MgTi2W [No. 123] by SevenNet-0 (machine-learned potential) (remark: doubtful: it relaxed to a cell whose proportions differ from the given one's by over 8%) → shear modulus (Hill average) 22.42 GPa, Young's modulus (Hill average) 62.27 GPa, elastic constant C11 142.8 GPa, elastic constant C12 55.30 GPa, elastic constant C13 84.07 GPa, elastic constant C33 108.7 GPa
Ge3C [No. 187] by PET-MAD-S 1.6 (machine-learned potential) → shear modulus (Hill average) 51.51 GPa, Young's modulus (Hill average) 128.5 GPa, elastic constant C11 148.1 GPa, elastic constant C12 34.65 GPa, elastic constant C13 49.76 GPa, elastic constant C33 215.3 GPa